DFT results

| compound | space group | functional | result | experiment |
|---|---|---|---|---|
| Zn7Sb2O12 | #15 | HSE06 | calculated least direct gap 2.61 eV; calculated band gap with spin-orbit coupling 2.61 eV; calculated least direct gap with spin-orbit coupling 2.61 eV | - |
| CsBaCrO4 | #11 | HSE06 | calculated least direct gap 2.36 eV | - |
| Pb2CdO2I2 | #12 | HSE06 | calculated least direct gap 3.23 eV; calculated band gap with spin-orbit coupling 2.75 eV; calculated least direct gap with spin-orbit coupling 2.92 eV | - |
| Ba2PbTe3 | #71 | HSE06 | calculated least direct gap 2.21 eV; calculated band gap with spin-orbit coupling 1.73 eV; calculated least direct gap with spin-orbit coupling 1.86 eV | - |
| La2PdS3 | #15 | HSE06 | calculated least direct gap 1.79 eV; calculated band gap with spin-orbit coupling 1.67 eV | - |
| K3(BF4)F2 | #36 | r2SCAN | calculated least direct gap 6.48 eV | - |
| Cs2KAcBr6 | P21/c | r2SCAN+rVV10 | calculated least direct gap 5.31 eV; calculated band gap with spin-orbit coupling 5.16 eV | - |
| Gd3AuO6 | #2 | HSE06 | calculated least direct gap 3.52 eV; calculated band gap with spin-orbit coupling 3.49 eV | - |
| Ba3NiO5 | #140 | HSE06 | calculated least direct gap 0.29 eV | - |
| NaCd2Cl5 | #63 | r2SCAN+rVV10 | calculated least direct gap 3.45 eV | - |
| LiSrIrH6 | #216 | HSE06 | calculated least direct gap 4.77 eV; calculated band gap with spin-orbit coupling 4.43 eV; calculated least direct gap with spin-orbit coupling 4.48 eV | - |
| TiVCoAl | #216 | HSE06 | calculated least direct gap 1.05 eV | - |
| CsTlBr3 | R-3 | HSE06 | calculated least direct gap 1.65 eV; calculated band gap with spin-orbit coupling 1.01 eV; calculated least direct gap with spin-orbit coupling 1.63 eV | - |
| MgMnIn2Br6 | #2 | HSE06 | calculated least direct gap 3.67 eV | - |
| LaGaZrO5 | #15 | HSE06 | calculated least direct gap 5.93 eV; calculated band gap with spin-orbit coupling 5.87 eV | - |
| (C8H14N2)Cl2 | #2 | HSE06 | calculated least direct gap 5.14 eV; calculated band gap with spin-orbit coupling 4.95 eV | - |
| YbTe | #225 | HSE06 | calculated least direct gap 1.40 eV; calculated band gap with spin-orbit coupling 0.61 eV; calculated least direct gap with spin-orbit coupling 0.82 eV | band gap 1.8 eV (rock salt) |
| Cs2Pu(PO4)2 | P-3m1 | HSE06 | calculated least direct gap 3.30 eV | - |
| C11H18N4S3 | #4 | r2SCAN+rVV10 | calculated least direct gap 2.94 eV | - |
| CsTl2NbO4 | #31 | r2SCAN+rVV10 | calculated least direct gap 2.57 eV; calculated band gap with spin-orbit coupling 2.32 eV | - |
| NbCrMnAl | #216 | HSE06 | calculated least direct gap 0.46 eV | - |
| CaIn2F8 | C2/m | HSE06 | calculated least direct gap 6.43 eV; calculated band gap with spin-orbit coupling 6.41 eV | - |
| Rb2InTiI6 | #2 | HSE06 | calculated least direct gap 1.71 eV; calculated band gap with spin-orbit coupling 1.66 eV | - |
| Cd2GaSbO6 | #146 | HSE06 | calculated least direct gap 2.74 eV; calculated band gap with spin-orbit coupling 2.73 eV; calculated least direct gap with spin-orbit coupling 2.73 eV | - |